{"compound": "TiB₂", "space_group": "P6/mmm", "system": "Cr diffusion by exchange with a vacancy, on the Ti sublattice, in a pair with one Ti vacancy", "method": "r²SCAN", "remark": "not checked against measurements; activation energies built on it missed their lab check", "migration barrier within the (001) plane [eV]": 5.80, "upper-bound activation energy for migration in three dimensions [eV]": 8.83, "highest saddle-point energy for solute jumps, relative to the most stable solute–vacancy pair [eV]": 4.71}